[r2SCAN+rVV10] AgSbS in Pnma: formation energy = -0.10 eV/atom
[r2SCAN] Li2GeTe3 in Cc: formation energy = -0.61 eV/atom
[r2SCAN+U] BaV3O8 in P21/m: formation energy = -2.67 eV/atom
[r2SCAN] ScIn7 in P4/mmm: formation energy = -0.15 eV/atom
[r2SCAN] ZrTiCr4 in P-3m1: formation energy = 0.15 eV/atom
[r2SCAN] Th3Al2C2 in I4/mmm: formation energy = -0.45 eV/atom
[r2SCAN] Ti3FeAs2 in P-4m2: formation energy = -0.81 eV/atom
[r2SCAN] Na2ZnSi2O6 in Fdd2: formation energy = -2.55 eV/atom